[GGA-PBEsol] MgAuAgIn in F-43m, #216: bulk modulus = 93 GPa
[rVV10] WTlOI2Br2 in C2/m: bulk modulus = 32 GPa
[MACE-MPA-0 (machine-learned potential)] LuAlB2O6 in R-3, #148: bulk modulus = 177 GPa
[GGA-PBEsol] ordered Cs0.5Rb1.5Se in P-4m2, #115: bulk modulus = 15 GPa
[GGA-PBEsol] MgIn3Sc4Ni2 in Amm2, #38: bulk modulus = 73 GPa
[PET-OMat-S (machine-learned potential)] MgAuPd2 in P4/mmm: bulk modulus = 121 GPa
[MACE-MPA-0 (machine-learned potential)] Na2Ag3Br5 in C2/m, #12: bulk modulus = 29 GPa
[r2SCAN+rVV10] Hf2WS3Se3 in P3m1, #156: bulk modulus = 40 GPa
[GGA-PBEsol] AgHgAlTe3 in Cm, #8: bulk modulus = 46 GPa
[rVV10] SnGeSeTe in Pmn21: bulk modulus = 26 GPa
[rVV10] Nb2AgCl12 in P-1, #2: bulk modulus = 19 GPa
[r²SCAN] Ti2W in I4/mmm, #139: bulk modulus = 146 GPa